Simulation summary

[LDA (Quantum ESPRESSO, on a learned potential's structure, mesh ang: 32)] Ru grain boundary on (10-11) with interstitial hole 1 occupied by C: segregation energy per defect = -0.62 eV, E_GB = -0.12 J/m^2
[r²SCAN (our DFT code, free layers: 2, k points: 12, layers: 4)] atomic oxygen on a Cu monolayer on Ru/Cu(111) at a strain of +2.7%: adsorption energy of oxygen at a coverage of 1/4 ML = -2.50 eV, energy of adsorption of additional oxygen from 1/4 up to 1/2 monolayer coverage = -0.52 eV
[HSE06 (VASP, on relaxed structures, arrangements: 3, test path: True)] O→O hop of Ge across Si⁴⁺ at the (001) Si/SiO2 interface (model A, site 17, θ(Si–O–Si) = 142°, 165°): migration energy = 0.85 eV
[the mean of r²SCAN and BEEF-vdW] O/Fe/Fe/V(110) at -2% strain: adsorption energy of oxygen at a coverage of 1/4 ML = -3.41 eV, energy of adsorption of additional oxygen from 1/4 up to 1/2 monolayer coverage = -2.32 eV, ΔE for exchanging the top two layers in the presence of oxygen = 0.00 eV per atom
[r²SCAN (VASP, unrelaxed, k points: 4)] sample 4 of the contact of amorphous Ni0.50Si0.50 on silicon with Si replaced by Ga at plane 3, site 3 (4 Si neighbours): segregation energy E_seg from the bulk = -0.21 eV, change in electron Schottky barrier height = 0.264 eV
[HSE06 (VASP, free layers: 2, layers: 4)] oxygen on Hf(0001) at -2% strain: differential O adsorption energy from 1/2 to 1 ML = -5.15 eV
[r²SCAN (our DFT code, unrelaxed, k points: 3)] amorphous Ti0.50Si0.50 contact on Si (wide sample 5) with P in place of the Si atom at site 19 in the film (adjacent to 7 Ti and 2 Si): segregation energy E_seg from the bulk = -0.75 eV, change in electron Schottky barrier height = 0.003 eV
[r²SCAN (our DFT code, on a learned potential's structure, lead ang: 30, mesh ang: 30, transmission mesh ang: 130)] Cl-doped W Σ3(111) grain boundary (interstitial site 1): RA product = 1.708 fΩ m²
[r²SCAN (our DFT code, on a learned potential's structure, mesh ang: 32)] F-doped Rh Σ9(221) grain boundary (F replacing Rh at the open site): segregation energy per defect = -2.12 eV, E_GB = -0.38 J/m^2
[r²SCAN (our DFT code, on a learned potential's structure, mesh ang: 32)] a Σ13(510) grain boundary in Mo with its roomy atom taken out and its tight atom taken out: segregation energy per defect = -3.05 eV, E_GB = 2.009 J/m^2
[BEEF-vdW (VASP)] oxygen adsorbed on V(110) after dosing 3 L O2 at 350 K: differential O adsorption energy at the final coverage = -4.86 eV, average E_ads of O = -4.78 eV
[hybrid DFT (HSE06)] Se migration along the Si⁰–Si²⁺–Ge path (Ge substituting for O) at the Si(001)/SiO2 interface (model B, entry 45, Si–Si bond length 2.33 Å, Si–O–Si bond angle 149°): formation energy E_f relative to the atom in bulk crystalline Si = -0.69 eV
[hybrid DFT (HSE06)] Se migration along O-Si⁴⁺-O at the Si(001)/SiO2 interface (model B, around site 21, Si-O-Si angles 150° and 141°): formation energy E_f relative to the atom in bulk crystalline Si = 2.20 eV, energy difference for the hop (final minus initial) = -0.990 eV, migration energy = 0.42 eV
[the mean of r²SCAN and BEEF-vdW] oxygen adsorbed on a single atomic layer of technetium on palladium (111): adsorption energy of oxygen at a coverage of 1/4 ML = -3.91 eV, energy of adsorption of additional oxygen from 1/4 up to 1/2 monolayer coverage = -3.47 eV, ΔE for exchanging the top two layers in the presence of oxygen = 0.73 eV per atom
[HSE06+SOC] B for Si in plane 1 (site 2, with 1 Hf and 3 Si as neighbours) at a contact of amorphous Hf0.50Si0.50 on Si, sample 4: segregation energy E_seg from the bulk = -0.65 eV, change in electron Schottky barrier height = 0.102 eV
[DFT (r2SCAN)] Cu Σ11(113) GB + Cu vacancy (loose site) + S_Cu (tight site) in a 2× cell: segregation energy per defect = -0.399 eV, E_GB = 0.642 J/m^2, excess volume = 1.19 angstrom, RA product = 0.879 fΩ m²